the gas-phase abstraction Al(CH3CH(CH3)O)(CH3)2 + H → Al(CH3CH(CH3)O)(CH2)(CH3) + H2; transition-state theory with Eckart tunneling on PW6B95-D3(BJ)//ωB97X-D3(BJ); base-10 logarithm of the limiting high-pressure rate constant k_∞ in cm³ molecule⁻¹ s⁻¹ at 100 °C -14.1; base-10 logarithm of the limiting high-pressure rate constant k_∞ in cm³ molecule⁻¹ s⁻¹ at 200 °C -13.5; base-10 logarithm of the limiting high-pressure rate constant k_∞ in cm³ molecule⁻¹ s⁻¹ at 300 °C -13.0; base-10 logarithm of the limiting high-pressure rate constant k_∞ in cm³ molecule⁻¹ s⁻¹ at 400 °C -12.7
gas-phase ligand-exchange reaction IrHF5 + AlH3 → IrH2F4 + AlH2F; transition-state theory with Eckart tunneling on ωB97M-V//ωB97X-D3(BJ) (remark: not checked against measurements; in ωB97M-V at 300 °C it's limited by collisions, so only an upper bound; needs a change of spin, so may be far slower; overstated, as the saddle lies below the reactants; a path in another spin may be far faster; strong spin-orbit coupling is left out); log₁₀(k_∞/cm³ molecule⁻¹ s⁻¹) at 100 °C for the quartet pathway -9.4; log₁₀(k_∞/cm³ molecule⁻¹ s⁻¹) at 200 °C for the quartet pathway -9.3; log₁₀(k_∞/cm³ molecule⁻¹ s⁻¹) at 300 °C for the quartet pathway -9.3; log₁₀(k_∞/cm³ molecule⁻¹ s⁻¹) at 400 °C for the quartet pathway -9.2
gas-phase protolytic ligand exchange between NbF5 and CH3C(O)OH forming Nb(CH3C(O)O)F4 and HF; transition-state theory with Eckart tunneling on ωB97M-V//ωB97X-D3(BJ) (remark: this method missed its lab check on rates; overstated, as the saddle lies below the reactants); base-10 logarithm of the limiting high-pressure rate constant k_∞ in cm³ molecule⁻¹ s⁻¹ at 100 °C -13.9; base-10 logarithm of the limiting high-pressure rate constant k_∞ in cm³ molecule⁻¹ s⁻¹ at 200 °C -14.1; base-10 logarithm of the limiting high-pressure rate constant k_∞ in cm³ molecule⁻¹ s⁻¹ at 300 °C -14.2; base-10 logarithm of the limiting high-pressure rate constant k_∞ in cm³ molecule⁻¹ s⁻¹ at 400 °C -14.3
the gas-phase protolysis SiH2Cl2 + CH3SH → SiHCl2SCH3 + H2; transition-state theory with Eckart tunneling on PW6B95-D3(BJ)//ωB97X-D3(BJ) (remark: the same calculation in ωB97M-V missed its lab check on rates); base-10 logarithm of the limiting high-pressure rate constant k_∞ in cm³ molecule⁻¹ s⁻¹ at 100 °C -37.3; base-10 logarithm of the limiting high-pressure rate constant k_∞ in cm³ molecule⁻¹ s⁻¹ at 200 °C -32.6; base-10 logarithm of the limiting high-pressure rate constant k_∞ in cm³ molecule⁻¹ s⁻¹ at 300 °C -29.4; base-10 logarithm of the limiting high-pressure rate constant k_∞ in cm³ molecule⁻¹ s⁻¹ at 400 °C -27.1